| formula | symmetry | system | functional | remark | result |
|---|---|---|---|---|---|
| InGa₂Al₅N₈ | #25 | neutral vacant N site (site 2 of 6), 32-atom supercell | DFT-r2SCAN | doubtful: the moment doesn't fit the electron count, so bands are partly filled on this k-mesh | net spin moment of the cell 0.625 μB; largest spin moment on one atom 0.097 μB |
| SnCd₃S₄ | #121 | - | DFT-HSE06 | - | formation energy -0.5 eV per atom |
| rhombohedral antimony tritelluride | - | Cr-for-Sb substitution, site fraction 1/14 | r2SCAN+rVV10 | - | net spin moment of the cell 3 μB; largest spin moment on one atom 3.309 μB |
| indium(III) chloride | - | two-dimensional (2D) nanosheet | DFT-PBEsol | - | electron affinity 4.2 eV |